An O atom (bonded to 2 In and 1 Zn; to 3 In and 1 Zn without the defect; 3.86 Å from the defect) at an O vacancy holding one H (charge +1; as H on metal; the missing O was bonded to 1 In, 1 Ga and 2 Zn; nearest metals Zn at 2.0 Å, Zn at 2.0 Å, Ga at 2.2 Å, In at 2.9 Å and Zn at 3.1 Å) in amorphous In-Ga-Zn oxide (In:Ga:Zn = 2:1:2) was studied in DFT-r2SCAN (remark: such values missed their lab check; a learned potential made the glass; includes a lasting rearrangement of the glass), where its ¹⁷O NMR quadrupolar coupling parameter C_Q equals 4.81 MHz and its EFG tensor asymmetry equals 0.70.
Within harmonic transition-state theory on rev-vdW-DF2, cyclo[C(CCH)CHCH(O)CHCH]* + * → cyclo[C(CC)CHCH(O)CHCH]* + H* over Ru(10-11) (remark: this method missed its lab check on barriers) is found to have a log10 of the rate constant of the forward reaction in s⁻¹ at 200 °C of 6.7, a log10 of the rate constant of the forward reaction in s⁻¹ at 300 °C of 7.9, a log10 of the rate constant of the forward reaction in s⁻¹ at 400 °C of 8.7 and a log10 of the reverse rate coefficient in s⁻¹ per surface site at 300 °C, for unit coverages of the reacting species of 6.1.
Within HISS, self-trapped holes (a peroxide at charge +2) in amorphous In-Ga-Zn oxide (In:Ga:Zn = 3:2:1) (on atoms within a few Å of an O site at the top of the valence band, originally bonded to In at 2.01 Å, In at 2.04 Å, In at 2.11 Å, Fermi level at the conduction band minimum, against the perfect film) (remark: a learned potential made the glass; not checked against measurements, and a related check on crystals missed; a single hole may be bound too weakly; one site in one model) is found to have an E^f (q = +1) of 2.20 eV.
Within DFT-r2SCAN, an In atom (neighbours O at 2.11, 2.18, 2.21, 2.21, 2.22 and 2.53 Å; nearest metal Zn at 2.91 Å; 3.64 Å from the defect) at an O vacancy holding one H (charge 0; as H on metal; the missing O was bonded to 2 In and 2 Zn; nearest metals In at 1.9 Å, In at 2.2 Å, Zn at 2.3 Å, Zn at 2.5 Å and In at 3.5 Å) in amorphous In-Ga-Zn oxide (In:Ga:Zn = 1:1:4) (remark: a learned potential made the glass; it may ionize in a larger cell; this form is never the stable one in HSE06) is found to have a s contribution to the local spin moment in the PAW sphere of 0.001 electrons, a p-orbital spin population in the atom's PAW sphere of 0.001 electrons and an atomic d spin population ρd within the PAW radius of 0.000 electrons.
The reaction NH2* → NH* + H* (decomposition of an adsorbed fragment; the group's H moves to a surface Si atom that is two bonds from its site) at two neighbouring atoms of a step's edge (Si-NH2 and bare Si) on otherwise H-covered 4H-SiC(000-1) with bilayer steps (2.62 nm² cell) was studied in HSE06-D3(BJ)//r²SCAN+rVV10 with a CCSD(T) cluster correction (remark: r2SCAN+rVV10 missed its lab check on barriers), where its activation energy barrier (Ea) equals 1.89 eV and its reverse activation barrier Ea(rev) equals 0.97 eV.
An O atom (neighbours Ga at 1.83 Å (which has 4 O), Zn at 2.07 Å (4 O), Zn at 2.07 Å (3 O), In at 2.14 Å (6 O); 3.06 Å from the defect) at an O vacancy (charge +2; the missing O was bonded to 1 In, 1 Ga and 1 Zn; nearest metals Zn at 2.1 Å, In at 2.5 Å, Ga at 3.0 Å, Ga at 3.1 Å and Ga at 3.5 Å) in amorphous InGaZnO4 (cooled at 270 K/ps) was studied in r²SCAN ΔSCF (remark: not checked against measurements; a learned potential made the glass; without the cell's charged background, about 0.2 eV higher per unit of positive charge), where its O 1s core-level binding energy shift relative to the O average in the defect-free film equals 0.52 eV.
Within r²SCAN+rVV10 with HSE06 band edges, a carbon-on-molybdenum substitution in molybdenite (moly disulfide) (P63/mmc) is found to have a highest stable charge state of 0.00 e.
dissociative attachment (e + Pt(PF3) → PF3⁻ + Pt, gas phase) was studied in PBE0-D3(BJ)//ωB97X-D3(BJ) (remark: not checked against measurements; includes a large, rough spin-orbit shift; a ground state's spin is unsure), where its 0 K thermochemical limit for the reaction equals 3.10 eV.
the gas-phase reaction BMe2(OEt) → BMe(OEt) + Me was studied in a collision-limit estimate on r²SCAN-D4//PBE0-D3(BJ) (remark: not checked against measurements), where its log10(k∞,max/s⁻¹) at 200 °C equals -24.8, its log10(k∞,max/s⁻¹) at 300 °C equals -17.2 and its log10(k∞,max/s⁻¹) at 400 °C equals -11.8.
Within HSE06-D3(BJ)//r²SCAN+rVV10, the reaction O-MoF5* + H2O → O-MoF4(OH)* + HF (co-reactant's ligand exchange; following O-H* + MoF6 → O-MoF5* + HF; the grafted Mo is bonded to two O of the surface) on hydroxylated m-HfO2(-111) with 2.3 terminal and 2.3 bridging OH groups per nm² (cell cross-section 1.31 nm² parallel to the surface) (remark: r2SCAN+rVV10 missed its lab check on barriers; a higher saddle may lie on the way; the barrier may be largely the molecule's release from another site; the reference surface relaxed to a lower form) is found to have an energy barrier measured from the adsorbed state of 2.00 eV, a saddle-point energy relative to the separated reactants of 0.60 eV and an energy barrier of the reverse surface reaction, from adsorbed products of 1.03 eV.
Al(C2H5)3 adsorbed on the Cl-precovered Al-terminated θ-CuAl2(001) surface (8.2 Cl atoms/nm²) (1.46 nm² of surface per periodic cell) was studied in rev-vdW-DF2 (remark: a rough estimate, and no saddle), where its ΔE_pen of the molecule through the layer, relative to the free gas-phase molecule equals 0.15 eV.
The reaction GeH4(g) → GeH3* + H* (dissociative adsorption) at the two atoms of the upper terrace's last dimer (bare Si and bare Si) on otherwise H-terminated Si(001)-(2×1) with rebonded SB steps (cell cross-section 4.73 nm² parallel to the surface) was studied in rev-vdW-DF2//r²SCAN+rVV10 (remark: r2SCAN+rVV10 missed its lab check on barriers), where its energy barrier measured from the adsorbed state equals 0.26 eV, its saddle-point energy relative to the separated reactants equals 0.05 eV, its reverse activation barrier Ea(rev) equals 2.25 eV and its energetic span of the reaction path (largest rise from any state to a later one) equals 0.26 eV.
A self-supporting film (orientation (111), thickness 3.11 nm) of iridium (Fm-3m) (14-layer slab) was studied in RPBE on rescaled r²SCAN geometries (remark: this method missed its lab check on elements' work functions), where its work function Φ equals 5.35 eV.
A defect pair of a fluorine-on-oxygen substitution and an arsenic-on-silicon substitution in alpha-quartz silicon(IV) oxide (charge -1, spin 1/2, about C1 symmetry, nucleus: O with 1 Si at 1.58 Å and 1 As at 2.04 Å, 2.04 Å from the atom with the most spin) was studied in DD-PBE0 on HSE06 geometries (remark: this charge is never the stable one; the sign means little, as η is near 1), where its ¹⁷O CQ equals 2.94 MHz.
a perovskite BaTiO3 supercell of 8 formula units with 1 Ba replaced by Ti and another 1 Ba removed (configuration: lowest-energy found, stress: none, space group: Pm, axes: pseudocubic (a ≤ b ≤ c)) was studied in PBEsol on r²SCAN+rVV10 geometries (remark: not checked against measurements), where its mean Born effective charge Z*aa of O equals -2.93 e, its mean Born effective charge Z*bb of O equals -2.94 e and its average Born effective charge of O along the c axis equals -2.38 e.
H⁻ production by DEA to gas-phase BH2Br with BHBr as the neutral fragment was studied in CCSD(T)//ωB97X-D3(BJ) (remark: not checked against measurements), where its 0 K thermochemical limit for the reaction equals 3.70 eV.
the gas-phase reaction Cu(hfac)2(thf) → Cu(hfac)2 + THF (hfac: hexafluoroacetylacetonato, thf: tetrahydrofuran) was studied in a collision-limit estimate on PBE0-D3(BJ) (remark: not checked against measurements; at the collision or kT/h limit), where its log10(k∞,max/s⁻¹) at 300 °C equals 13.1.
a freestanding (211)-oriented antipolar Pbca Hf0.5Zr0.5O2 thin film with a thickness of 5 cation layers (bare slab with cations ordered in alternating Hf and Zr planes, Miller indices for a 10.0 × 5.2 × 5.1 Å cell) was studied in r²SCAN+rVV10 (remark: not checked against measurements), where its ECoN in cation layer 1 (numbered from the side with the higher vacuum level) equals 5.7, its ECoN in cation layer 2 (numbered from the side with the higher vacuum level) equals 6.8, its ECoN in cation layer 3 (numbered from the side with the higher vacuum level) equals 6.8, its ECoN in cation layer 4 (numbered from the side with the higher vacuum level) equals 6.8 and its ECoN in cation layer 5 (numbered from the side with the higher vacuum level) equals 5.7.
gaseous GeF(NH2)2 (name: diamidofluorogermanium) was studied in ωB97M-V without VV10//ωB97X-D3(BJ) (remark: not checked against measurements), where its mean electronic polarisability at zero frequency equals 7.81 Å³.
Within HISS, an arsenic-on-oxygen substitution in β-gallium sesquioxide (O site in a shell of 3 Ga, mean radius 1.87 Å, charge states +1 and 0 with net moments of 0 μB and 1 μB respectively, the 0 state being metastable) (remark: one charge is never the lowest (negative U); from an extrapolated curve; such values missed their lab check) is found to have a relaxation energy in charge state 0, from the equilibrium geometry of charge state +1 of 1.93 eV and a Huang–Rhys factor in charge state 0, starting from the geometry of charge state +1 of 56.
Within HSE06 on r²SCAN+rVV10 geometries, Ge-doped tetragonal ZrO2 (P42/nmc) with 6.25% of the cation sites substituted (-1% biaxial strain relative to the polar phase's (001) plane, lowest-energy orientation for this phase, one Zr30Ge2O64 SQS cell) (remark: not checked against measurements) is found to have a calculated energy gap (counting any defect levels) of 5.88 eV.
Within RPBE ΔSCF on r²SCAN+rVV10 geometries, an O atom (bonded to H and C; donating an H bond to O) of intact adsorbed acetylacetone (enol) on Mo(110), with half a layer of O in threefold hollows (2×1) (coverage 0.89 per nm²) (remark: not checked against measurements; at best metastable, as a reacted form is lower) is found to have a core-level O 1s binding-energy shift (relative to O bonded to H and C in gaseous Hacac, after adding the adsorbate-free surface's work function) of -0.94 eV.
one Re atom on free-standing pristine monolayer 1H-MoSe2 was studied in RPBE on r²SCAN+rVV10 geometries (remark: not checked against measurements; a trap on the path costs more to leave), where its energy barrier for passing through the monolayer from the landing site equals 0.06 eV.
A cobalt-on-zinc substitution in zinc monoxide (charge +1, spin 2, about Cs symmetry, nucleus: Co with 4 O at 1.86 to 1.89 Å, part of the defect and with the most spin) was studied in DFT-HSE06 (remark: not checked against measurements), where its CQ(⁵⁹Co) equals 216 MHz and its asymmetry parameter of the electric-field-gradient (EFG) tensor equals 0.04.
Within HSE06 (relaxed in HSE06), interstitial O in amorphous In-Zn oxide (In:Zn = 5:1) (at a site where it rests at charge 0 as a peroxide ion, with O bonded to Zn at 1.95 Å, In at 2.36 Å, and O bonded to Zn at 2.12 Å, In at 2.15 Å) (remark: a learned potential made the glass; not checked against measurements, and a related check on crystals missed; one site in one model) is found to have an effective correlation energy U_eff of -0.97 eV.
The reaction Zr* + 4 F* + 4 HCl(g) → Zr vacancy + ZrCl4(g) + 4 HF(g) at a top Zr atom (originally bonded to 6 F) on β-ZrF4(100) (1.54 nm² cell) was studied in RPBE//r²SCAN+rVV10 (remark: r2SCAN+rVV10 missed its lab check on which materials etch), where its overall reaction energy, normalised to the number of atoms removed equals 1.62 eV.
Within r²SCAN+rVV10//rev-vdW-DF2, the surface reaction Ti(NH2)F4_ads → Ti(NH2)F3_ads + F_ads on TiN(100), N/Ti termination (remark: this method puts whole depositions too far uphill) is found to have a reaction energy relative to isolated adsorbed species, without coadsorbate interactions of -0.06 eV.
Within PBEsol (partly with r²SCAN force constants) + T-matrix and Boltzmann transport, a tungsten-on-germanium substitution in zinc blende Ge0.5Si0.5 (F-43m) (ordered host lattice, charge-neutral defect with 2 unpaired electron spins, N_defect = 1 x 10^20 cm^-3) (remark: the same calculation in r2SCAN missed its lab check; leaves out scattering by the defect's spin or reorientation; from a small supercell, whose images affect the defect strongly; the real, disordered material conducts heat much less well) is found to have a drop in κ_lat at room temperature of 66 % and a 1/κ_defective − 1/κ_pristine at room temperature of 18 m K/kW.
Within DFT-r2SCAN, an extra molybdenum atom in amorphous SiOₓ where x = 1.5 (energetically preferred site of each cell, arithmetic mean over cells) (remark: not checked against measurements; the glass is a bond-switching model) is found to have an E(0/+) - E_VBM of 0.49 eV.
Within HSE06-D3(BJ)//r²SCAN+rVV10, the reaction Al* + 3 F* + 3 H2(g) → Al vacancy + AlH3(g) + 3 HF(g) at a top Al atom (originally bonded to 2 O and 2 F) on a-Al2O3 with 7.2 F/nm² (simulation cell with a 1.11 nm² cross-section parallel to the surface) (remark: r2SCAN+rVV10 missed its lab check on which materials etch; one patch of a glass that a learned potential made; the surface is metastable, as it has a lower form) is found to have an overall reaction energy, normalised to the number of atoms removed of 8.03 eV.
the surface reaction CCNH2_ads → CCNH_ads + H_ads on NiSi(111), Ni/Si termination was studied in optB88-vdW//rev-vdW-DF2 (remark: not checked against measurements), where its reaction energy relative to isolated adsorbed species, without coadsorbate interactions equals -0.48 eV.
Within DD-r²SCAN, C on Si's site next to interstitial H in beta-Si3N4 (P63/m) (net spin 1 μB at charge 0 and 0 μB at charge -1, in a metastable form at charge -1) (remark: one charge is never the lowest (negative U); it has rearranged away from the named sites) is found to have a ΔQ in the one-dimensional configuration coordinate diagram (0/-1) of 1.48 amu^½ Å and a largest atomic displacement between the 0 and -1 charge states of 0.36 Å.